Simulation summary

LaMg₃Pt₂ (Immm)
functional: r²SCAN
states at the Fermi level: 0.40 per eV per atom

Nd3Ga (Pm-3m)
functional: r²SCAN
states at the Fermi level: 1.30 per eV per atom

EuIr₂Si₂ (I4/mmm)
functional: r²SCAN
states at the Fermi level: 0.51 per eV per atom

Sc₃Sb₂P (Fddd)
functional: r²SCAN
states at the Fermi level: 0.15 per eV per atom

V₆PtIn (Pm3̄)
functional: r²SCAN
states at the Fermi level: 0.97 per eV per atom

PuSb₂ (Cmce)
functional: r2SCAN+rVV10
states at the Fermi level: 0.46 per eV per atom

Zr5Ga2Se2 (Cmce)
functional: r²SCAN
states at the Fermi level: 0.35 per eV per atom

Sc₅FeCu₄ (P4/mmm)
functional: r²SCAN
states at the Fermi level: 0.82 per eV per atom

ScRu₆Ga₅ (Cmmm)
functional: r²SCAN
states at the Fermi level: 0.79 per eV per atom

Sc₂AsTe (R3̄m)
functional: r²SCAN
states at the Fermi level: 0.47 per eV per atom

LaPd₈Bi₂ (Immm)
functional: r²SCAN
states at the Fermi level: 0.41 per eV per atom

Tm5Co4Ge10 (P4/mbm)
functional: r²SCAN
states at the Fermi level: 0.44 per eV per atom

AgGa₇Al₃ (P3m1)
functional: r²SCAN
states at the Fermi level: 0.33 per eV per atom

Sr₄Pt₂Au (R3̄m)
functional: r²SCAN
states at the Fermi level: 0.61 per eV per atom

CrNi₄Cu (P4/mmm)
functional: r²SCAN
states at the Fermi level: 1.07 per eV per atom

Y₅Ge₂O₁₂ (C2/m)
functional: r²SCAN
states at the Fermi level: 0.44 per eV per atom

AgIn₃As₂Te₂ (P4̄m2)
functional: r2SCAN+rVV10
states at the Fermi level: 0.002 per eV per atom

DyAl3 (P63/mmc)
functional: r²SCAN
states at the Fermi level: 0.23 per eV per atom

BaAg₄Zn₂ (I4/mmm)
functional: r²SCAN
states at the Fermi level: 0.30 per eV per atom

Y2GeTe (R-3m)
functional: r2SCAN+rVV10
states at the Fermi level: 0.11 per eV per atom

Y₃Au₄Zn₂ (Amm2)
functional: r²SCAN
states at the Fermi level: 0.58 per eV per atom

Ho₂Sb₅ (P2₁/m)
functional: r2SCAN+rVV10
states at the Fermi level: 0.24 per eV per atom

HfTi₄Ru (C2/m)
functional: r²SCAN
states at the Fermi level: 0.80 per eV per atom

CaCu2AlSi (Imm2)
functional: r²SCAN
states at the Fermi level: 0.37 per eV per atom